Q: What does r²SCAN give for an O atom (bonded to 3 Zn; 3.73 Å from the defect) at an O vacancy with one H 2.9 Å away (charge -1; as H on metal; the missing O was bonded to 4 Zn; the metals nearest to the vacant site are Zn at 1.1 Å, Zn at 1.6 Å, Zn at 2.2 Å, Zn at 3.2 Å and Zn at 3.3 Å) in amorphous 1:1:4 indium-gallium-zinc oxide (remark: not checked against measurements; a learned potential made the glass; metals trap two of the electrons, and in HSE06 such forms are almost never as stable as charge +1; includes a lasting rearrangement of the glass; without the cell's charged background, about 0.2 eV higher per unit of positive charge; with the core hole its sign may differ)?
A: The ΔE_B(O 1s, initial state) with respect to the pristine-film O average is -0.25 eV and the initial-state O 1s core-level shift (CLS) from the same atom's binding energy in the pristine structure is 0.02 eV.

Task: estimate the r²SCAN result for an O atom (bonded to 2 In and 1 Zn; to 3 In and 1 Zn without the defect; 3.25 Å from the defect) at an O vacancy with one H 2.3 Å away (charge -1; as H on metal; the missing O was bonded to 1 In and 3 Zn; the metals nearest to the vacant site are In at 1.9 Å, Zn at 2.0 Å, Zn at 2.2 Å, Zn at 2.2 Å and In at 3.0 Å) in amorphous In-Zn oxide (In:Zn = 1:1) (remark: not checked against measurements; a learned potential made the glass; it may ionize in a larger cell; metals trap two of the electrons, and in HSE06 such forms are almost never as stable as charge +1; without the cell's charged background, about 0.2 eV higher per unit of positive charge; with the core hole its sign may differ).
Answer: ΔE_B(O 1s, initial state) with respect to the pristine-film O average -0.10 eV and initial-state O 1s core-level shift (CLS) from the same atom's binding energy in the pristine structure -0.35 eV

Task: estimate the r²SCAN result for an O atom (bonded to 2 In and 1 Ga; 2.55 Å from the defect) at an O vacancy with one H 2.1 Å away (charge -1; as H on metal; the missing O was bonded to 2 In and 1 Ga; the metals nearest to the vacant site are Ga at 1.5 Å, In at 1.7 Å, In at 2.3 Å, Ga at 3.8 Å and In at 3.9 Å) in amorphous 2:1:1 indium-gallium-zinc oxide (remark: not checked against measurements; a learned potential made the glass; metals trap two of the electrons, and in HSE06 such forms are almost never as stable as charge +1; without the cell's charged background, about 0.2 eV higher per unit of positive charge; with the core hole its sign may differ).
Answer: ΔE_B(O 1s, initial state) with respect to the pristine-film O average 0.04 eV and initial-state O 1s core-level shift (CLS) from the same atom's binding energy in the pristine structure -0.04 eV

Q: What does r²SCAN give for an O atom (bonded to 4 In; 2.76 Å from the defect) at an O vacancy (charge 0; the missing O was bonded to 3 In; nearest metals In at 1.5 Å, In at 2.3 Å, In at 2.8 Å, In at 3.8 Å and In at 3.9 Å) in amorphous 4:1:1 indium-gallium-zinc oxide (remark: not checked against measurements; a learned potential made the glass; includes a lasting rearrangement of the glass; with the core hole its sign may differ)?
A: The ΔE_B(O 1s, initial state) with respect to the pristine-film O average is -0.27 eV and the initial-state O 1s core-level shift (CLS) from the same atom's binding energy in the pristine structure is 0.11 eV.

Q: What does r²SCAN give for an O atom (neighbours Ga at 2.08 Å (which has 5 O), In at 2.17 Å (4 O), In at 2.25 Å (5 O), In at 2.32 Å (6 O); 3.05 Å from the defect) at an O vacancy (charge +2; the missing O was bonded to 3 In; nearest metals In at 2.3 Å, In at 2.6 Å, Ga at 2.9 Å, In at 3.3 Å and Ga at 3.4 Å) in amorphous In-Ga oxide (In:Ga = 2:1) (remark: not checked against measurements; a learned potential made the glass; without the cell's charged background, about 0.2 eV higher per unit of positive charge; with the core hole its sign may differ)?
A: The ΔE_B(O 1s, initial state) with respect to the pristine-film O average is 0.28 eV and the initial-state O 1s core-level shift (CLS) from the same atom's binding energy in the pristine structure is 0.40 eV.

Q: What does r²SCAN give for an O atom (bonded to 1 Ga and 3 Zn; 3.58 Å from the defect) at an O vacancy (charge +2; the missing O was bonded to 4 Zn; nearest metals Zn at 2.2 Å, Zn at 2.6 Å, Zn at 2.8 Å, Ga at 3.1 Å and Zn at 3.3 Å) in a-Ga-Zn-O (cation ratio Ga:Zn = 1:2) (remark: not checked against measurements; a learned potential made the glass; includes a lasting rearrangement of the glass; without the cell's charged background, about 0.2 eV higher per unit of positive charge; with the core hole its sign may differ)?
A: The ΔE_B(O 1s, initial state) with respect to the pristine-film O average is 0.69 eV and the initial-state O 1s core-level shift (CLS) from the same atom's binding energy in the pristine structure is 0.01 eV.

Task: estimate the r²SCAN result for an O atom (bonded to 2 In, 1 Ga and 1 Zn; to 3 In and 1 Ga without the defect; 2.18 Å from the defect) at an O vacancy (charge 0; the missing O was bonded to 2 Ga and 1 Zn; nearest metals Ga at 1.5 Å, Ga at 1.7 Å, Zn at 2.1 Å, Ga at 3.2 Å and In at 3.5 Å) in amorphous 10:1:1 indium-gallium-zinc oxide (remark: not checked against measurements; a learned potential made the glass; it may ionize in a larger cell; with the core hole its sign may differ).
Answer: ΔE_B(O 1s, initial state) with respect to the pristine-film O average 0.40 eV and initial-state O 1s core-level shift (CLS) from the same atom's binding energy in the pristine structure 0.18 eV

Q: What does r²SCAN give for an O atom (bonded to 1 Ga and 2 Zn; 3.38 Å from the defect) at interstitial H (charge +1; as a hydroxyl; nearest metals Zn at 2.3 Å, Zn at 2.4 Å, Zn at 2.4 Å, Ga at 2.6 Å and Zn at 3.1 Å) in a-Ga-Zn-O (cation ratio Ga:Zn = 1:5) (remark: not checked against measurements; a learned potential made the glass; includes a lasting rearrangement of the glass; without the cell's charged background, about 0.2 eV higher per unit of positive charge; with the core hole its sign may differ)?
A: The ΔE_B(O 1s, initial state) with respect to the pristine-film O average is -0.30 eV and the initial-state O 1s core-level shift (CLS) from the same atom's binding energy in the pristine structure is 0.36 eV.

Q: What does r²SCAN give for an O atom (bonded to 1 In, 1 Ga and 1 Zn; 2.35 Å from the defect) at an O vacancy holding one H (charge -1; as H on metal; the missing O was bonded to 1 In, 1 Ga and 1 Zn; nearest metals Ga at 1.5 Å, In at 1.8 Å, Zn at 2.3 Å, In at 3.4 Å and Ga at 3.6 Å) in amorphous 1:4:1 indium-gallium-zinc oxide (remark: not checked against measurements; a learned potential made the glass; metals trap two of the electrons, and in HSE06 such forms are almost never as stable as charge +1; without the cell's charged background, about 0.2 eV higher per unit of positive charge; with the core hole its sign may differ)?
A: The ΔE_B(O 1s, initial state) with respect to the pristine-film O average is -0.72 eV and the initial-state O 1s core-level shift (CLS) from the same atom's binding energy in the pristine structure is 0.39 eV.

Q: What does r²SCAN give for an O atom (bonded to 3 In; to 4 In without the defect; 3.98 Å from the defect) at interstitial H (charge -1; as a hydroxyl; nearest metals In at 2.6 Å, In at 2.7 Å, In at 2.7 Å, In at 3.0 Å and In at 3.1 Å) in amorphous In-Zn oxide (In:Zn = 5:1) (remark: not checked against measurements; a learned potential made the glass; it may ionize in a larger cell; metals trap two of the electrons, and in HSE06 such forms are almost never as stable as charge +1; includes a lasting rearrangement of the glass; without the cell's charged background, about 0.2 eV higher per unit of positive charge; with the core hole its sign may differ)?
A: The ΔE_B(O 1s, initial state) with respect to the pristine-film O average is -0.11 eV and the initial-state O 1s core-level shift (CLS) from the same atom's binding energy in the pristine structure is 0.11 eV.

Task: estimate the r²SCAN result for an O atom (bonded to 2 In and 1 Ga; 2.63 Å from the defect) at an O vacancy with two H 2.1 and 4.1 Å away (charge +2; as one H on metal and a hydroxyl; the missing O was bonded to 1 In and 2 Ga; the metals nearest to the vacant site are Ga at 2.4 Å, In at 2.5 Å, Ga at 2.6 Å, In at 3.2 Å and In at 3.3 Å) in amorphous 3:2:1 indium-gallium-zinc oxide (remark: not checked against measurements; a learned potential made the glass; without the cell's charged background, about 0.2 eV higher per unit of positive charge; with the core hole its sign may differ).
Answer: ΔE_B(O 1s, initial state) with respect to the pristine-film O average 0.19 eV and initial-state O 1s core-level shift (CLS) from the same atom's binding energy in the pristine structure 0.63 eV

Task: estimate the r²SCAN result for an O atom (bonded to 1 In, 2 Ga and 1 Zn; 2.75 Å from the defect) at an O vacancy holding one H (charge -1; as H on metal; the missing O was bonded to 2 In, 1 Ga and 1 Zn; nearest metals In at 2.1 Å, Zn at 2.1 Å, Ga at 2.3 Å, In at 2.9 Å and Ga at 3.4 Å) in amorphous 2:3:1 indium-gallium-zinc oxide (remark: not checked against measurements; a learned potential made the glass; it may ionize in a larger cell; metals trap two of the electrons, and in HSE06 such forms are almost never as stable as charge +1; without the cell's charged background, about 0.2 eV higher per unit of positive charge; with the core hole its sign may differ).
Answer: ΔE_B(O 1s, initial state) with respect to the pristine-film O average -0.22 eV and initial-state O 1s core-level shift (CLS) from the same atom's binding energy in the pristine structure -0.23 eV

Q: What does r²SCAN give for an O atom (bonded to 2 Ga and 1 Zn; 2.75 Å from the defect) at an O vacancy holding two H (charge 0; as two H on metals; the missing O was bonded to 2 Ga and 1 Zn; nearest metals Ga at 1.8 Å, Zn at 2.0 Å, Zn at 3.0 Å, Zn at 3.1 Å and Ga at 3.2 Å) in a-Ga-Zn-O (cation ratio Ga:Zn = 1:1) (remark: not checked against measurements; a learned potential made the glass; includes a lasting rearrangement of the glass; with the core hole its sign may differ)?
A: The ΔE_B(O 1s, initial state) with respect to the pristine-film O average is -0.21 eV and the initial-state O 1s core-level shift (CLS) from the same atom's binding energy in the pristine structure is -0.08 eV.

Q: What does r²SCAN give for an O atom (neighbours In at 2.16 Å (which has 5 O), In at 2.16 Å (5 O), In at 2.26 Å (5 O), In at 2.27 Å (6 O); 2.71 Å from the defect) at an O vacancy (charge +2; the missing O was bonded to 3 In; nearest metals In at 2.1 Å, In at 2.3 Å, In at 2.4 Å, In at 3.0 Å and In at 3.2 Å) in amorphous 5:1:6 indium-gallium-zinc oxide (remark: not checked against measurements; a learned potential made the glass; without the cell's charged background, about 0.2 eV higher per unit of positive charge; with the core hole its sign may differ)?
A: The ΔE_B(O 1s, initial state) with respect to the pristine-film O average is 0.49 eV and the initial-state O 1s core-level shift (CLS) from the same atom's binding energy in the pristine structure is 0.70 eV.

Q: What does r²SCAN give for an O atom (bonded to 3 Ga; to 1 In and 3 Ga without the defect; 3.42 Å from the defect) at an O vacancy (charge +2; the missing O was bonded to 3 In and 1 Ga; nearest metals Ga at 2.3 Å, In at 2.3 Å, In at 2.4 Å, In at 2.7 Å and Ga at 2.9 Å) in a-In-Ga-O (cation ratio In:Ga = 1:2) (remark: not checked against measurements; a learned potential made the glass; without the cell's charged background, about 0.2 eV higher per unit of positive charge; with the core hole its sign may differ)?
A: The ΔE_B(O 1s, initial state) with respect to the pristine-film O average is 0.51 eV and the initial-state O 1s core-level shift (CLS) from the same atom's binding energy in the pristine structure is -0.54 eV.

Q: What does r²SCAN give for an O atom (bonded to 3 In and 1 Zn; to 2 In and 2 Zn without the defect; 1.91 Å from the defect) at an O vacancy holding one H (charge +1; as H on metal; the missing O was bonded to 1 In and 3 Zn; nearest metals Zn at 1.7 Å, In at 1.9 Å, Zn at 2.2 Å, Zn at 2.7 Å and In at 3.3 Å) in a-In-Zn-O (cation ratio In:Zn = 1:2) (remark: not checked against measurements; a learned potential made the glass; without the cell's charged background, about 0.2 eV higher per unit of positive charge; with the core hole its sign may differ)?
A: The ΔE_B(O 1s, initial state) with respect to the pristine-film O average is 0.12 eV and the initial-state O 1s core-level shift (CLS) from the same atom's binding energy in the pristine structure is 0.25 eV.

Task: estimate the r²SCAN result for an O atom (bonded to 1 In and 3 Zn; 3.15 Å from the defect) at an O vacancy with one H 2.6 Å away (charge +1; as H on metal; the missing O was bonded to 1 In and 3 Zn; the metals nearest to the vacant site are Zn at 2.4 Å, Zn at 2.6 Å, Zn at 2.7 Å, In at 2.9 Å and Zn at 3.1 Å) in a-In-Zn-O (cation ratio In:Zn = 1:5) (remark: not checked against measurements; a learned potential made the glass; includes a lasting rearrangement of the glass; without the cell's charged background, about 0.2 eV higher per unit of positive charge; with the core hole its sign may differ).
Answer: ΔE_B(O 1s, initial state) with respect to the pristine-film O average 0.11 eV and initial-state O 1s core-level shift (CLS) from the same atom's binding energy in the pristine structure 0.50 eV

Q: What does r²SCAN give for an O atom (bonded to 2 Ga and 1 Zn; 2.72 Å from the defect) at interstitial H (charge +1; as a hydroxyl; nearest metals Ga at 2.4 Å, Zn at 2.4 Å, Ga at 2.6 Å, Ga at 3.1 Å and Ga at 3.3 Å) in amorphous Ga-Zn oxide (Ga:Zn = 2:1) (remark: not checked against measurements; a learned potential made the glass; without the cell's charged background, about 0.2 eV higher per unit of positive charge; with the core hole its sign may differ)?
A: The ΔE_B(O 1s, initial state) with respect to the pristine-film O average is 0.14 eV and the initial-state O 1s core-level shift (CLS) from the same atom's binding energy in the pristine structure is 0.04 eV.

Q: What does r²SCAN give for an O atom (bonded to 3 In and 1 Ga; to 2 In and 1 Ga without the defect; 3.29 Å from the defect) at interstitial H (charge +1; as a hydroxyl; nearest metals Ga at 2.3 Å, Ga at 2.5 Å, In at 2.7 Å, In at 2.8 Å and Ga at 3.3 Å) in amorphous In-Ga oxide (In:Ga = 1:1) (remark: not checked against measurements; a learned potential made the glass; includes a lasting rearrangement of the glass; without the cell's charged background, about 0.2 eV higher per unit of positive charge; with the core hole its sign may differ)?
A: The ΔE_B(O 1s, initial state) with respect to the pristine-film O average is 0.39 eV and the initial-state O 1s core-level shift (CLS) from the same atom's binding energy in the pristine structure is 0.18 eV.

Q: What does r²SCAN give for an O atom (bonded to 4 In; 3.86 Å from the defect) at interstitial H (charge +1; as a hydroxyl; nearest metals In at 2.4 Å, In at 2.4 Å, In at 2.5 Å, In at 2.7 Å and In at 3.5 Å) in amorphous In2O3 (remark: not checked against measurements; a learned potential made the glass; the structure isn't a minimum in HSE06; without the cell's charged background, about 0.2 eV higher per unit of positive charge; with the core hole its sign may differ)?
A: The ΔE_B(O 1s, initial state) with respect to the pristine-film O average is 0.12 eV and the initial-state O 1s core-level shift (CLS) from the same atom's binding energy in the pristine structure is 0.26 eV.

Task: estimate the r²SCAN result for an O atom (neighbours Ga at 1.91 Å (which has 4 O), Zn at 1.92 Å (3 O), Zn at 2.07 Å (4 O), Zn at 2.39 Å (5 O); 2.42 Å from the defect) at an O vacancy holding one H (charge +1; as H on metal; the missing O was bonded to 1 Ga and 3 Zn; nearest metals Ga at 1.7 Å, Zn at 2.0 Å, Zn at 2.1 Å, Zn at 2.6 Å and Zn at 3.4 Å) in amorphous 1:3:6 indium-gallium-zinc oxide (remark: not checked against measurements; a learned potential made the glass; without the cell's charged background, about 0.2 eV higher per unit of positive charge; with the core hole its sign may differ).
Answer: ΔE_B(O 1s, initial state) with respect to the pristine-film O average 0.27 eV and initial-state O 1s core-level shift (CLS) from the same atom's binding energy in the pristine structure 0.61 eV

Q: What does r²SCAN give for an O atom (neighbours Ga at 1.83 Å (which has 4 O), Ga at 1.89 Å (5 O), Ga at 2.01 Å (6 O)) in amorphous Ga2O3 (defect-free, quenched sample 6) (remark: not checked against measurements; a learned potential made the glass)?
A: The ΔE_B(O 1s, initial state) with respect to the pristine-film O average is -0.03 eV.

Task: estimate the r²SCAN result for an O atom (bonded to 1 In and 2 Ga; 3.56 Å from the defect) (the higher in shift of 2 such) at an O vacancy holding one H (charge +1; as H on metal; the missing O was bonded to 3 Ga; nearest metals Ga at 1.8 Å, Ga at 1.9 Å, Ga at 2.2 Å, Ga at 3.6 Å and Ga at 3.8 Å) in amorphous In-Ga oxide (In:Ga = 1:5) (remark: not checked against measurements; a learned potential made the glass; without the cell's charged background, about 0.2 eV higher per unit of positive charge; with the core hole its sign may differ).
Answer: ΔE_B(O 1s, initial state) with respect to the pristine-film O average 0.45 eV and initial-state O 1s core-level shift (CLS) from the same atom's binding energy in the pristine structure 0.49 eV

Q: What does r²SCAN give for an O atom (bonded to 2 Ga and 1 Zn; 2.80 Å from the defect) at an O vacancy (charge +2; the missing O was bonded to 2 Ga and 1 Zn; nearest metals Ga at 1.6 Å, Ga at 2.4 Å, Zn at 2.8 Å, Ga at 3.4 Å and Ga at 3.6 Å) in a-Ga-Zn-O (cation ratio Ga:Zn = 5:1) (remark: not checked against measurements; a learned potential made the glass; without the cell's charged background, about 0.2 eV higher per unit of positive charge; with the core hole its sign may differ)?
A: The ΔE_B(O 1s, initial state) with respect to the pristine-film O average is 0.10 eV and the initial-state O 1s core-level shift (CLS) from the same atom's binding energy in the pristine structure is 0.14 eV.